First-principles data

compound & system & theory & remark & thermodynamic threshold energy at 0 K [eV] \\
\hline
ion-pair production in the gas phase (e + TeCl(NCO) → Te(NCO)⁺ + Cl⁻ + e) & - & B2GP-PLYP-D3(BJ)//ωB97X-D3(BJ) & not checked against measurements & 7.64 \\
gas-phase DEA channel SiF$_2$(SH) + e⁻ → SiF$_2$ + SH⁻ & - & ωB97M-V//ωB97X-D3(BJ) & not checked against measurements & -0.67 \\
gas-phase DI channel e⁻ + OsS$_2$ → 2e⁻ + OsS⁺ + S & - & PBE0-D3(BJ)//ωB97X-D3(BJ) & not checked against measurements; a ground state's spin is unsure & 13.12 \\
gas-phase dissociative ionization e⁻ + RhCp(CO)(N2) → RhCp(N2)⁺ + CO + 2 e⁻ & - & PBE0-D3(BJ)//ωB97X-D3(BJ) & not checked against measurements & 8.79 \\
ion-pair production in the gas phase (e + YCl$_3$ → YCl$_2$⁺ + Cl⁻ + e) & - & r²SCAN-D4//ωB97X-D3(BJ) & not checked against measurements & 8.27 \\
the gas-phase dissociative electron attachment e⁻ + TaO(OH) → TaO⁻ + OH & - & ωB97M-V//ωB97X-D3(BJ) & not checked against measurements; spin-contaminated & 4.20 \\
the gas-phase dissociative ionization e⁻ + Sb(CF3)Cl2 → Sb(CF3)Cl⁺ + Cl + 2 e⁻ & - & PBE0-D3(BJ)//ωB97X-D3(BJ) & not checked against measurements & 12.06 \\
the gas-phase dissociative ionization e⁻ + SrI2 → SrI⁺ + I + 2 e⁻ & - & CCSD(T)//ωB97X-D3(BJ) & not checked against measurements & 9.24 \\
gas-phase ion-pair formation e⁻ + SiPhF3 → SiPhF2⁺ + F⁻ + e⁻ & - & PBE0-D3(BJ)//ωB97X-D3(BJ) & not checked against measurements & 10.63 \\
gas-phase DI channel e⁻ + GeBrI → 2e⁻ + GeI⁺ + Br & - & B2GP-PLYP-D3(BJ)//ωB97X-D3(BJ) & not checked against measurements & 10.51 \\
gas-phase dissociative electron attachment e⁻ + RhMe → Rh + CH3⁻ & - & PBE0-D3(BJ)//ωB97X-D3(BJ) & not checked against measurements; a ground state's spin is unsure; an atom's spin-orbit lowering may be too small & 2.40 \\
the gas-phase dissociative ionization e⁻ + nHexNH2 → CH3CH2CH2CH2CH2CH2NH + H⁺ + 2 e⁻ & parent molecule: hexylamine & B2GP-PLYP-D3(BJ)//ωB97X-D3(BJ) & this method's mean absolute error is over its lab check's limit & 17.72 \\